Calculated properties

Tb3AcS6 in P21/m / r2SCAN+rVV10 / electron density of states mass: 0.70 m_e / effective density of conduction states at 300 K: 1.5e+19 per cm³ / distance to the next conduction band: 0.73 eV / hole mass: 0.69 m_e / hole density of states mass: 0.83 m_e / effective density of valence states at 300 K: 1.9e+19 per cm³
TlBiOSe in P4/nmm / r2SCAN+rVV10 / electron density of states mass: 0.49 m_e / effective density of conduction states at 300 K: 8.7e+18 per cm³ / distance to the next conduction band: 0.00 eV / hole mass: 0.59 m_e / hole density of states mass: 1.6 m_e / effective density of valence states at 300 K: 4.9e+19 per cm³
MnCrTiO6 in P42nm / r2SCAN+U / electron density of states mass: 1.5 m_e / effective density of conduction states at 300 K: 4.7e+19 per cm³ / distance to the next conduction band of its spin: 0.05 eV / distance to the conduction bottom of the other spin: 1.56 eV / hole mass: 2.4 m_e / hole density of states mass: 3.5 m_e
Tl2PbHgBr4 in C2/m / r2SCAN+rVV10 / electron density of states mass: 0.55 m_e / effective density of conduction states at 300 K: 1e+19 per cm³ / distance to the next conduction band: 1.13 eV / hole mass: 0.55 m_e / hole density of states mass: 0.63 m_e / effective density of valence states at 300 K: 1.3e+19 per cm³
NaTlPb2Cl6 in R3 / r2SCAN+rVV10 / electron density of states mass: 7.4 m_e / effective density of conduction states at 300 K: 5.1e+20 per cm³ / distance to the next conduction band: 0.09 eV / hole mass: 0.87 m_e / hole density of states mass: 0.83 m_e / effective density of valence states at 300 K: 1.9e+19 per cm³
PbMnF6 in Fm-3m / r2SCAN+U / electron density of states mass: 18 m_e / effective density of conduction states at 300 K: 1.9e+21 per cm³ / distance to the next conduction band of its spin: 0.00 eV / hole mass: 0.56 m_e / hole density of states mass: 1.4 m_e / effective density of valence states at 300 K: 4.3e+19 per cm³
HgTlAt in P4/nmm / r2SCAN+rVV10 / electron density of states mass: 0.37 m_e / effective density of conduction states at 300 K: 5.7e+18 per cm³ / distance to the next conduction band: 0.00 eV / hole mass: 0.48 m_e / hole density of states mass: 1.2 m_e / effective density of valence states at 300 K: 3.5e+19 per cm³
C13H13ClN2O in P-1 / r2SCAN+rVV10 / electron density of states mass: 4.3 m_e / effective density of conduction states at 300 K: 2.2e+20 per cm³ / distance to the next conduction band: 0.31 eV / hole mass: 4.9 m_e / hole density of states mass: 4.6 m_e / effective density of valence states at 300 K: 2.4e+20 per cm³
CsLiPbCl6 in P312 / r2SCAN+rVV10 / electron density of states mass: 1.6 m_e / effective density of conduction states at 300 K: 5.2e+19 per cm³ / distance to the next conduction band: 4.53 eV / hole mass: 8.5 m_e / hole density of states mass: 24 m_e / effective density of valence states at 300 K: 2.9e+21 per cm³
KZnBP2O8 in C2/c / r2SCAN meta-GGA / electron density of states mass: 0.60 m_e / effective density of conduction states at 300 K: 1.2e+19 per cm³ / distance to the next conduction band: 1.27 eV / hole mass: 8.4 m_e / hole density of states mass: 8.4 m_e / effective density of valence states at 300 K: 6.1e+20 per cm³
C12H12N2O2S2 in P-1 / r2SCAN+rVV10 / electron density of states mass: 12 m_e / effective density of conduction states at 300 K: 1e+21 per cm³ / distance to the next conduction band: 0.04 eV / hole mass: 25 m_e / hole density of states mass: 11 m_e / effective density of valence states at 300 K: 9.7e+20 per cm³
Ca2MgNpN4 in I4/mmm / r2SCAN meta-GGA / electron density of states mass: 9.2 m_e / effective density of conduction states at 300 K: 7e+20 per cm³ / distance to the next conduction band of its spin: 0.00 eV / hole density of states mass: 37 m_e / effective density of valence states at 300 K: 5.6e+21 per cm³ / distance to the next valence band of its spin: 0.20 eV